When YInAl2N4 (Cm) is calculated with vdW-DF2, the directional harmonic mean hole mass ⟨1/m$_{h}$*⟩⁻¹ is 0.709 m₀.